Simulation summary

interstitial O near the interface of SiO2 on the polar faces of 4H-SiC (model 3), 5.6 Å into the 4H-SiC from interface 1, the Si face, (0001), of 4H-SiC against SiO2, bonded to 1 C + 2 Si at charge +2, bonded to 4 Si at charge -2 by TASK (remark: one site in one model; its depth differs with its charge; the same calculation in HSE06 missed its lab check) => effective U for charge state +1 0.55 eV
monoclinic ZrO2 (P21/c), Nb on Zr's site next to Sr on Zr's site, charge 0, spin 1/2, about C1 symmetry, nucleus: Zr with 7 O at 2.03 to 2.48 Å, 2.04 Å from the atom with the most spin by PBEsol on HSE06 geometries (remark: this charge is never the stable one) => quadrupolar coupling constant of ⁹¹Zr 30.0 MHz, integrated spin magnetization in the atom's Voronoi volume -0.012 electrons